{"formula": "reaction Rh(MeCp)(chd)* → Rh(chd)* + (MeCp)* on Rh(111)", "case": "chd: 1,3-cyclohexadiene", "xc": "r2SCAN+rVV10//rev-vdW-DF2", "remark": "the same calculation in rev-vdW-DF2 missed its lab check; the path may rise further; only an estimate, as no saddle converged; the slab's lower magnetic state isn't used", "activation barrier from the adsorbed reactant [eV]": 0.36, "energy of the transition state relative to the gas-phase reactant [eV]": -1.37}
{"formula": "SiClI3(ads) → SiI3(ads) + Cl(ads) on Si-terminated tetragonal WSi2(112)", "xc": "r2SCAN+rVV10//rev-vdW-DF2", "remark": "the same calculation in rev-vdW-DF2 missed its lab check; an adsorbate has partly split", "activation barrier from the adsorbed reactant [eV]": 0.50}